First-principles data

compound	symmetry	case	functional	remark	result
orthorhombic BaPbHf<sub>2</sub>O<sub>6</sub>	#25	+2.25% shear deformation between [001] and [010]	vdW-DF-cx	doubtful	hole conductivity effective mass (directional harmonic mean) 1.551 m0
monoclinic SrCaSnPbTe<sub>4</sub>	#10	+3% strain along the [010] axis, no transverse cell relaxation	GGA-PBEsol	-	computed lowest direct band-gap energy E<sub>dir</sub> 1.101 eV
orthorhombic Pb<sub>3</sub>HgSe<sub>2</sub>Te<sub>2</sub>	#38	-	PET-OMat-S (machine-learned potential)	-	enthalpy of formation -0.37 eV atom⁻¹
hexagonal TlPbGeO<sub>3</sub>F	#187	-	G0W0+BSE	-	E<sub>b</sub> (lowest direct exciton) 0.720 eV; E<sub>opt</sub> (first bright exciton) 3.869 eV; index of refraction at 589 nm (excitons included) 2.177
monoclinic C<sub>4</sub>H<sub>4</sub>N<sub>8</sub>O<sub>2</sub>	#14	+2.4% strain along the [001] axis, no transverse cell relaxation	HISS	doubtful	electron effective mass m* 4.51 m0
orthorhombic TiMoNiGa<sub>5</sub>	#25	-	GGA-PBEsol	-	V/N 14.4 Å3/atom
MnPtAl	P63/mmc	-	MACE-MPA-0 (machine-learned potential)	-	enthalpy of formation -0.67 eV atom⁻¹
monoclinic TaNb<sub>2</sub>Ni<sub>2</sub>Al<sub>7</sub>	#8	under 16 GPa	AM05	-	electronic DOS in a window of about ±0.4 eV centered on the Fermi energy 0.556 states/eV per atom